Calculated properties

1. Li2PtSb in F-43m: DFT-PBEsol volume 15 Å³ per atom
2. FrRbS4 in C2/m: DFT-PBEsol energy of formation -0.6 eV per atom